Simulation summary

PBEsol on rescaled r2SCAN geometries gives a single C atom inserted into amorphous Ta<sub>36</sub>Si<sub>14</sub>N<sub>50</sub> (averaged over cells, excluding ZPE) (remark: not checked against measurements; the glass itself settled at a site, which makes this unsure; a learned potential made the glass) a solution energy at the most stable site (per atom, from diamond) of 0.16 eV.

harmonic transition-state theory on RPBE//rev-vdW-DF2 gives the surface reaction TiCl<sub>3</sub>(a) → TiCl<sub>2</sub>(a) + Cl(a) on the Si termination of TiSi(210) (unit cell axes b < c < a) a log10(k<sub>f</sub>/s⁻¹) at 200 °C of 5.5, a log10(k<sub>f</sub>/s⁻¹) at 300 °C of 6.8, a log10(k<sub>f</sub>/s⁻¹) at 400 °C of 7.7 and a log10 of the reverse rate constant in s⁻¹ at 300 °C, per site at unit coverages of 8.7.

PBEsol ΔSCF on r2SCAN+rVV10 geometries predicts that a surface Ir atom (bonded to 9 Ir, and to N of the adsorbate; 1.2 Å below the adsorbate-free surface's top heavy atom) beside intact adsorbed N2H4 on 0.25 ML O(fcc)/Ir(111)-(2×2) (surface coverage 0.98 nm⁻²) has an Ir 4f7/2 core-level binding energy relative to E<sub>F</sub> (calibrated against one experimental peak) of 60.55 eV and an Ir 4f7/2 binding energy shift relative to the substrate peak of -0.26 eV.

r2SCAN+rVV10 predicts that wurtzite GaN with Er on 16.7% of the cation sites (stress-free, one quasi-random Ga40Er8N48 cell, lowest unconstrained path found for polarization reversal in 48 formula units) (remark: not checked against measurements) has a ferroelectric switching barrier of 95.3 meV per formula unit.

RPBE ΔSCF on r2SCAN+rVV10 geometries gives a surface Al atom (bonded to 6 Ru and 2 Al, and to Cl and Mo of the adsorbate; level with the adsorbate-free surface's top heavy atom) beside reacted MoCl5 (split into Cl4Mo (on Al and Ru) and Cl (on Al and Ru)) on clean (110)-oriented RuAl surface (surface coverage 1.00 nm⁻²) (remark: its lab check passed, but had no case like this; its calibration, in a metal, may not carry over; other products may be lower) an Al 2p3/2 core-level binding energy relative to E<sub>F</sub> (calibrated against one experimental peak) of 72.31 eV.

RPBE on r2SCAN geometries gives Co on Mo's site in MoC [P-6m2] (rich limits set by the pure elements or spontaneous vacancies, ignoring other compounds) (remark: not checked against measurements) a defect formation energy of dissolved Co, Mo-rich chemical potentials, bulk Co reference of 2.32 eV and a defect formation energy of dissolved Co, C-rich chemical potentials, bulk Co reference of 1.96 eV.

r2SCAN predicts that cubic BN has an interatomic separation r(B-N) for the 4 N atoms closest to B of 1.56 Å and a stretching force constant between boron and each of its 4 nearest nitrogen atoms of 9.3 eV/Å².

r2SCAN+rVV10 predicts that a C atom (bonded to 2 H, O and C; one of 4 alike) of intact adsorbed Si(OEt)4 on amorphous HfO2 with 6.7 OH per nm² (coverage 0.84 per nm²) (remark: one small patch, and a learned potential made the glass; a bond of the surface opens) has a r(C-H) of 1.09 Å, a r(C-O) of 1.45 Å, a r(C-C) of 1.51 Å and a height z (z = 0 at the top heavy atom of the adsorbate-free surface) of 0.8 Å.